Within optB88-vdW//rev-vdW-DF2, AlH(CH3)2Cl* → Al(CH3)2Cl* + H* on the Al-terminated Al3Ti(110) surface (remark: the same calculation in rev-vdW-DF2 missed its lab check; no saddle was found on the path; the top lies below the separated reactants or products) is found to have an E_max(proposed path) − E(adsorbed reactant) of 0.09 eV. Within optB88-vdW//rev-vdW-DF2, SiF2CH3* → CH3* + SiF2* on Ni-terminated δ-Ni2Si(100) (lattice parameters b < a < c) (remark: the same calculation in rev-vdW-DF2 missed its lab check; no saddle was found on the path) is found to have an E_max(proposed path) − E(adsorbed reactant) of 0.55 eV. Within RPBE//rev-vdW-DF2, the Al(CH3)Br* fragmentation step giving AlBr* + CH3* on an Mo(110) slab (remark: a bond is so stretched that an adsorbate may be little more than its pieces; the barrier may be far too high, as the path may not begin at the reactant's lowest pose; no saddle, as the path falls straight to the products) is found to have an E_max(proposed path) − E(adsorbed reactant) of 0.81 eV. the reaction SiClN(CH3)2* → SiN(CH3)2* + Cl* on Si-terminated CoSi2(111) was studied in optB88-vdW//rev-vdW-DF2 (remark: the same calculation in rev-vdW-DF2 missed its lab check; no saddle was found on the path), where its E_max(proposed path) − E(adsorbed reactant) equals 0.69 eV. Within r2SCAN+rVV10//rev-vdW-DF2, breakdown of Co(PF3)2 already adsorbed on Co/Si-terminated CoSi(100) into Co(PF3)* and PF3* (remark: the same calculation in rev-vdW-DF2 missed its lab check; a bond is so stretched that an adsorbate may be little more than its pieces; the energy of spin polarization is rev-vdW-DF2's; no saddle, as the path falls straight to the products; the slab's lower magnetic state isn't used) is found to have an E_max(proposed path) − E(adsorbed reactant) of 0.15 eV. Within r2SCAN+rVV10//rev-vdW-DF2, the cyclo[C(CH2CH3)(SiH)CHCHCHCH](ad) → C2H5C5H4(ad) + SiH(ad) step on the Si termination of IrSi(011) (unit cell with b < a < c) (remark: the same calculation in rev-vdW-DF2 missed its lab check; no saddle, as the path falls straight to the products) is found to have an E_max(proposed path) − E(adsorbed reactant) of 0.45 eV. the reaction Mo(CH3NCH2)(N(CH3)2)3* → Mo(N(CH3)2)3* + CH3NCH2* on Si-terminated hexagonal MoSi2(10-11) was studied in RPBE//rev-vdW-DF2 (remark: no saddle, as the path falls straight to the products; the top lies below the separated reactants or products), where its E_max(proposed path) − E(adsorbed reactant) equals -0.06 eV. the Ru(CH3)Cl(CO)3* fragmentation step giving RuCl(CO)3* + CH3* on an Ru(0001) slab was studied in r2SCAN+rVV10//rev-vdW-DF2 (remark: the same calculation in rev-vdW-DF2 missed its lab check; no saddle, as the path falls straight to the products), where its E_max(proposed path) − E(adsorbed reactant) equals 0.22 eV.